Computed values

r2SCAN meta-GGA gives W15CrRh48 [Fmm2] a density of 14.34 g/cm³, an energy above competing phases of 0 meV/atom, a cohesive energy of 6.27 eV/atom and a states at Fermi level of 0.76 per eV per atom.

HSE06 hybrid DFT gives Cu2InGaTe4 [I-4] a volume of 29.1 Å³ per atom.